Calculated properties

## Si<sub>4</sub>Y<sub>5</sub> in Pnma, v<sub>Y</sub><sup>0</sup>, site 4c at 0.14 0.25 0.01, Y-rich
r2SCAN meta-GGA results
formation energy E<sub>f</sub>: 1.71 eV

## Mg2B25 in P-4n2, neutral Mg vacancy, site 2c at 0 0.5 0.25, Mg-rich
r2SCAN meta-GGA results
formation energy E<sub>f</sub>: 2.11 eV

## Al<sub>3</sub>Co<sub>3</sub>Si<sub>4</sub> in Im-3m, v<sub>Co</sub><sup>0</sup>, Co-rich
r2SCAN meta-GGA results
formation energy E<sub>f</sub>: 2.46 eV

## gamma-CMo in P-6m2, v<sub>C</sub><sup>0</sup>, C-rich
r2SCAN meta-GGA results
formation energy E<sub>f</sub>: 2.01 eV

## h-RuScSi, v<sub>Si</sub><sup>0</sup>, site 2d at 1/3 2/3 0.5, Si-rich
r2SCAN meta-GGA results
formation energy E<sub>f</sub>: 3.07 eV

## MgCd7Te8 in F-43m, neutral Mg vacancy, Mg-rich
r2SCAN+rVV10 results
formation energy E<sub>f</sub>: 3.88 eV

## 9R-BaO<sub>3</sub>Ru, v<sub>Ba</sub><sup>0</sup>, site 6c at 0 0 0.22, Ba-rich
r2SCAN meta-GGA results
formation energy E<sub>f</sub>: 6.42 eV

## ScSnZn<sub>2</sub> in P4/mmm, v<sub>Sc</sub><sup>0</sup>, Sc-rich
r2SCAN meta-GGA results
formation energy E<sub>f</sub>: 2.36 eV

## N<sub>8</sub>Ti<sub>7</sub>V in Fm-3m, Va<sub>N</sub><sup>0</sup>, site 24e at 0.25 0 0, N-rich
r2SCAN meta-GGA results
formation energy E<sub>f</sub>: 2.96 eV

## Ca<sub>3</sub>Ga<sub>2</sub>O<sub>12</sub>Si<sub>3</sub> garnet, v<sub>O</sub><sup>0</sup>, O-rich
r2SCAN meta-GGA results
formation energy E<sub>f</sub>: 6.25 eV

## La<sub>2</sub>NiO<sub>6</sub>Ru in P2<sub>1</sub>/c, v<sub>Ni</sub><sup>0</sup>, Ni-rich
r2SCAN+U results
formation energy E<sub>f</sub>: 1.23 eV

## MgCu2-type Fe<sub>2</sub>Zr, v<sub>Fe</sub><sup>0</sup>, Fe-rich
r2SCAN meta-GGA results
formation energy E<sub>f</sub>: 3.00 eV